DFT results

Formula & Space group & System & Theory & Remark & Formation energy [eV] \\
\hline
Ti$_5$Ge$_3$N & P6$_3$/mcm & O$_{\mathrm{i}}^{0}$, 36-atom cell, from the pure elements & HSE06 hybrid DFT & doubtful: it includes the strain energy of another functional's geometry & -1.36 \\
CaB$_2$SnO$_6$ & R-3 & V$_{\mathrm{Ca}}^{0}$, 40-atom cell, from the pure elements & r2SCAN+D3(BJ) & doubtful: it includes the strain energy of another functional's geometry & 12.16 \\